The etch step (*Si)2(*SiCl)SnCl + HCl(g) → (*Si)(*SiCl)SnCl2 + *SiH (HCl breaking the Sn-Si back bond; Sn in place of the reacting Si atom) on Cl-terminated Si(100)-(2×1) (one Cl per dimer atom) (1.18 nm² cell) was studied in r2SCAN+rVV10, where its length of the newly formed Sn–Cl bond in the product equals 2.34 Å and its length of the newly formed Si–H bond in the product equals 1.48 Å.

Within r2SCAN+rVV10, the etch step (*N)2(*NH)Sn(NH2) + HCl(g) → (*N)2(*NH)SnCl + NH3(g) (HCl replacing NH2; Sn in place of the reacting Si atom) on β-Si3N4(0001) slab capped with 6.0 NH2/nm² and 6.0 NH/nm² (1.50 nm² cell) is found to have a length of the newly formed Sn–Cl bond in the product of 2.36 Å.